compound & symmetry & system & theory & remark & result & expt. \\
\hline
SmY & No. 123 & - & DFT-PBEsol & - & ΔE$_{f}$ 0.04 eV atom⁻¹ & - \\
SnGeS$_{2}$ & No. 36 & - & DFT-HSE06 & - & theoretical minimum direct band gap 1.622 eV & - \\
CuZnO$_{2}$ & No. 115 & - & optB88-vdW & doubtful: the run may have ended in a false, metastable or unconverged electronic or spin state & DOS within ~0.2 eV of E$_{F}$ 0.914 states/eV per atom; mean Fermi velocity ⟨v$_{F}$⟩ 1.655 10⁵ m/s; largest atomic spin magnetic moment 0.000 μ_B & - \\
stannite CuZn$_{2}$GaSe$_{4}$ & - & - & DFT (LDA) & - & volume per atom 21.4 Å³/atom & - \\
Mg3Al2O6 & R3m & +1.6% biaxial strain in the (0001) plane & PBE+D3 & - & electron band mass 0.34 m₀ & - \\
anatase TiO$_{2}$ & No. 141 & - & DFT-PBEsol & - & theoretical energy band gap 2.08 eV & band gap = 3.2 eV (anatase) \\
NbWO4 & Cmmm & +2.25% shear strain between [001] and [100] & DFT-PBEsol & doubtful: the average over energy may be far from the value at the Fermi level itself, and can even change the other way & DOS within ~0.2 eV of E$_{F}$ 0.473 states/eV per atom & - \\
SnVS$_{4}$ & - & free-standing 2D crystal & DFT-HSE06 & - & magnetization M 0.16 μ_B/atom & - \\
In$_{3}$GaAl$_{2}$N$_{6}$ & No. 8 & biaxial ε$_{∥}$ = +1.2%, (001) plane & rev-vdW-DF2 & - & hole effective mass (harmonic mean over directions) 0.367 m₀ & - \\
MgZnSSe & No. 25 & uniaxial strain ∥ [001]: +2% & PBEsol+SOC & - & theoretical minimum direct band gap 1.726 eV & - \\
ZrMoN$_{2}$ & No. 187 & - & PET-OMAD-S (machine-learned potential) & without LO-TO splitting & highest-frequency Γ mode without LO–TO splitting 575 cm-1 & - \\
ordered HgS0.25Se0.25Te0.5 & P3m1, No. 156 & - & Stillinger-Weber (force field) & - & lowest Γ-point phonon frequency excluding acoustic modes (imaginary reported as negative) 28.40 cm-1 & - \\